Computed values

migration of B along a Σ3 [1-10](112) symmetric tilt grain boundary in fcc-Rh
functional: r2SCAN meta-GGA
remark: this method missed its lab check
migration barrier of the interstitial B (along [1-10]): 1.05 eV
migration barrier of the interstitial B (along [11-1]): 2.71 eV

Zn on Ta's site in amorphous Ta50Si20N30, mean over sites
functional: RPBE on r2SCAN geometries
remark: not checked against measurements; a learned potential made the glass; sites were chosen for an easy hop of the host's atom
binding energy to a neighbouring Ta vacancy (positive if they attract): 0.15 eV